Simulation summary

| Compound | Symmetry | Case | Functional | Remark | Result |
|---|---|---|---|---|---|
| At1 Fr1 Mn1 O6 | P312, No. 149 | neutral Fr self-interstitial, 27 atoms per supercell | PBE0 | not the ground state | computed gap between filled and empty levels 0.038 eV; net spin moment of the cell 8 μB; largest spin moment on one atom 2.658 μB |
| La5Co2Sn | Fmmm | - | SG4 | - | density of states within about 0.4 eV of the Fermi level 1.010 states/eV per atom |
| Ag1 Hf1 Pd6 | P4/mmm, No. 123 | Au substituting for Pd (next to 4 Ag and 8 Pd), 1 out of 24 | DFT (PBEsol) | - | substitution energy -0.24 eV |
| RbNa2TaSe4 | I-42m | (100) surface, 7.5 Å film | hybrid DFT (HSE06) | - | surface energy 0.15 J/m2 |
| Hf6FeCo2N6 | Fmmm | - | DFT (r2SCAN) | - | computed band gap 0.00 eV |
| Al2Cu | P21/m | (010) surface, 9.7 Å film | BEEF-vdW | - | work function 4.49 eV |
| BaZnTiSe4 | - | (100) film, about 12 Å thick (on the ordered crystal's own axes) | WC | - | computed smallest direct gap 1.843 eV |
| MnHfF6 | Fm-3m | neutral Hf interstitial, 32-atom cell | DFT (LDA) | - | net spin moment of the cell 22 μB; largest spin moment on one atom 4.438 μB |